DFT results

When ZrSi2N4 [R-3m] is calculated with r2SCAN, the mass per unit volume is 4.28 g cm⁻³, the signed distance to the hull of all other phases (positive above) is 267 meV per atom and the atomisation energy per atom is 6.07 eV per atom. We ran HSE06 on Ba2(VO)3(PF6)F12 [No. 155] and found that its theoretical smallest direct band-gap energy Eg,dir is 5.74 eV, its mass per unit volume is 1.52 g cm⁻³ and its signed distance to the hull of all other phases (positive above) is 44 meV per atom.